Ca₈Cu₃Ag (P422, no. 89) by PET-MAD-S 1.6 (machine-learned potential) (remark: without LO-TO splitting) => highest zone-center phonon frequency 185 cm-1
Sr2PdZnN (P4/mmm) by PET-MAD-S 1.6 (machine-learned potential) (remark: without LO-TO splitting) => highest zone-center phonon frequency 636 cm-1
Au₂ZnSiS₄ (Pmn2₁, no. 31), (001) biaxial strain, ε∥ = -3.6%, ε⊥ = 0 by HSE06 (remark: without LO-TO splitting) => highest zone-center phonon frequency 536 cm-1
Mg₄P₂O (I4/mmm, no. 139) by MACE-MPA-0 (machine-learned potential) (remark: without LO-TO splitting) => highest zone-center phonon frequency 532 cm-1
SnSi₂Ge₃ (Cm, no. 8), (001) plane strained biaxially by +2% by r2SCAN (remark: without LO-TO splitting) => highest zone-center phonon frequency 440 cm-1
CuBiS₂ (Pnma, no. 62), under uniaxial strain of -2.4% in the [001] direction by r2SCAN (remark: without LO-TO splitting) => highest zone-center phonon frequency 322 cm-1
LaAgSi (I-4m2) by PBEsol (remark: without LO-TO splitting) => highest zone-center phonon frequency 375 cm-1
BaPbSO₆ (P312, no. 149) by vdW-DF2 (remark: without LO-TO splitting) => highest zone-center phonon frequency 623 cm-1
TiWAlC (P3̄m1, no. 164) by PET-MAD-S 1.6 (machine-learned potential) (remark: without LO-TO splitting) => highest zone-center phonon frequency 631 cm-1
InGa4P3As2 (R3m), at 1.5 GPa by GFN1-xTB (tight binding) (remark: without LO-TO splitting) => highest zone-center phonon frequency 375 cm-1
NaCaCdAs (F4̄3m, no. 216) by PET-OMAD-S (machine-learned potential) (remark: without LO-TO splitting) => highest zone-center phonon frequency 181 cm-1
orthorhombic lanthanum yttriate (Pnma, no. 62) by r2SCAN (remark: without LO-TO splitting) => highest zone-center phonon frequency 608 cm-1